slab model of the monoclinic HfO$_2$ (-111) surface (P21/c, free-standing, 6 cation layers), bare, doped with 1 La for Hf and 1 F for O per 44 Å² cell, dopants in the outermost cation layer by r2SCAN on r2SCAN+rVV10 geometries (remark: the same calculation in r2SCAN+rVV10 missed its lab check) => dopant segregation energy (mid-film reference, negative when segregation is favored) -2.786 eV per La